1. In$_3$GaAl$_2$N$_6$ [No. 8]: PBE+D3 hole conductivity effective mass (directional harmonic mean) 0.339 m_e
2. Ga$_3$PAs$_2$ [No. 156], at a pressure of 6 GPa: PET-OMat-S (machine-learned potential) average volume per atom 21.1 Å3/atom
3. Pt$_3$CoSi$_4$ [No. 11], biaxially strained by +1% in the (010) plane: PET-OMAD-S (machine-learned potential) strain energy E$_s$ 1.663 meV/atom, mean in-plane stress σ$_∥$ (positive = tensile) 1.943 GPa
4. Mg2ZrTiO6 [R3]: SevenNet-0 (machine-learned potential) average volume per atom 11.2 Å3/atom
5. Ga$_2$B$_4$N$_5$As [No. 156]: PBE+D3 calculated E$_g$ 0.00 eV
6. Zn$_4$SSe$_3$ [No. 6]: PBEsol (remark: doubtful: it relaxed to a cell whose proportions differ from the given one's by over 8%) configurational energy relative to the ordered Cm structure containing 42% unlike pairs 2.030 meV/atom
7. WCo3 [Pm-3m]: EAM (force field) lowest ω$_{opt}$(Γ) (< 0 if imaginary) 165.1 cm^-1
8. tetragonal Au2HgSnTe4 [I-42m], pressurized to 1 GPa: PBEsol average volume per atom 31.9 Å3/atom
9. CsPbIF2 [P4/mmm]: r2SCAN+D3(BJ) average volume per atom 31.9 Å3/atom
10. K$_3$W$_4$O$_{12}$ [No. 229]: PBEsol mass per unit volume 7.389 g cm⁻³, average nearest-neighbour interatomic distance 2.068 Å, lattice constant a 7.773 Å, mean distance between the potassium site and the 12 closest atoms 2.744 Å
11. HfZrMoN3 [Imm2]: PBE D(E) averaged from about 0.2 eV below to about 0.2 eV above E$_F$ 0.403 states/eV per atom
12. Pt$_3$CdO$_6$ [No. 65]: rSCAN (remark: doubtful) hole conductivity effective mass (directional harmonic mean) 0.997 m_e
13. Hf$_2$CoNi$_3$Si$_4$ [No. 21], biaxially strained by -2.25% in the (100) plane, cell otherwise fixed: SevenNet-l3i5 (machine-learned potential) strain energy E$_s$ 20.76 meV/atom, mean in-plane stress σ$_∥$ (positive = tensile) -11.50 GPa
14. Co2Ag2Al3 [Cm], +2% uniaxial strain along [001]: PBE longest Ag–neighbour distance in the first coordination sphere 3.274 Å, avg. transverse strain ε$_T$ -0.636 %
15. GaSbSe$_2$Te, ultrathin sheet, under an in-plane biaxial strain of +4.5%: PBEsol (remark: doubtful) electron affinity 5.46 eV
16. rhombohedral Li2VOsO6 [R3], keeping the Li2NbOsO6 lattice: PBEsol D(E) averaged from about 0.2 eV below to about 0.2 eV above E$_F$ 0.530 states/eV per atom
17. Zn4S3Se [P3m1]: PET-OMAD-S (machine-learned potential) E$_f$ -0.78 eV/atom
18. Cs$_4$SnS$_4$ [No. 215]: PBE E$_f$ -0.99 eV/atom
19. TaNBr [No. 164]: LDA D(E) averaged from about 0.4 eV below to about 0.4 eV above E$_F$ 0.515 states/eV per atom
20. Pb2SSe [P3m1]: PBEsol elastic constant C$_{44}$ 11.85 GPa
21. Al$_2$AsP [No. 160]: PBE+D3(BJ) electron band mass 0.33 m_e
22. ZrTi2N3 [P-3m1], +3% biaxial strain in the (0001) plane: RPBE D(E) averaged from about 0.2 eV below to about 0.2 eV above E$_F$ 0.384 states/eV per atom
23. Ge$_2$SiN$_4$ [No. 74], biaxially strained by -2% in the (001) plane: PBE lattice constant a 5.621 Å, cell length b 5.649 Å, c 8.269 Å, mass per unit volume 5.802 g cm⁻³, average nearest-neighbour interatomic distance 1.896 Å, smallest first-neighbour distance of germanium 1.874 Å
24. BaScBO$_3$F$_2$ [No. 190]: PBEsol (remark: without LO-TO splitting) highest Γ-point phonon frequency 1245 cm^-1
25. AuIn$_2$Sn$_2$ [No. 139]: PET-OMAD-S (machine-learned potential) lowest ω$_{opt}$(Γ) (< 0 if imaginary) 31.77 cm^-1
26. MoSSe, sheet: r²SCAN (remark: doubtful) VBM depth below vacuum 5.65 eV
27. rubidium iodide [No. 225], at the lattice parameters of RbBr: r²SCAN average high-frequency dielectric constant 2.959, static refractive index n(0) averaged over directions 1.720, double refraction (n$_e$ − n$_o$) 0.000; vs expt.: unstrained RbI (rock-salt, Fm-3m): electronic permittivity 2.63 (square of optical refractive index); unstrained RbI (rocksalt, Fm-3m): refractive index 1.65 (single crystal)
28. osmium trioxide [No. 221]: r²SCAN ⟨v$_F$⟩ 7.413 10⁵ m/s, Hill shear modulus 127.2 GPa, VRH Young's modulus 327.7 GPa, elastic constant C$_{11}$ 620.3 GPa, elastic constant C$_{12}$ 75.51 GPa, elastic constant C$_{44}$ 72.16 GPa
29. Ge$_5$Si$_3$ [No. 160], +1.5% [0001] uniaxial strain: PBEsol electron band mass 0.19 m_e
30. Ir3NiSi8 [R-3m]: PET-OMat-S (machine-learned potential) incompressibility 168 GPa
31. Ni$_3$Au [No. 225]: PW91 (remark: doubtful: it includes the strain energy of another functional's geometry) E$_f$ 0.18 eV/atom
32. La$_2$TiBiO$_6$ [No. 146], at a pressure of 2 GPa: PBEsol volume change -4.267 %